Simulation summary

## Q³ α-cristobalite SiO2(101) surface (4.9 SiOH nm⁻²), band of the O-H stretch of weakly hydrogen-bonded OH bonded to Si (3 modes per cell) at the reacting site before the step La-O-H* + HfCl4 → La-O-HfCl3* + HCl (earlier: LaCp3 binds at O-H and loses Cp as CpH, then H2O replaces the grafted group's Cp with OH, releasing CpH (twice)), 1.6 nm² supercell
DFT (PBEsol) results
remark: not checked against measurements; other bonds also changed, which the equation doesn't show
infrared intensity (per cell, field normal to the surface): 21 km/mol

## Si(001)-(2×1):H surface (termination intact outside the sites involved), band of the rock of SiH3 bonded to Ge (2 modes per cell) at the reacting site after the step SiH3CH3(g) → SiH3* + CH3* (at neighbouring atoms of two dimers in one row (bare Ge and bare Ge)), 2.4 nm² supercell
r2SCAN+rVV10 results
remark: not checked against measurements; the product may have lower forms
infrared intensity (per cell, field normal to the surface): 0.9 km/mol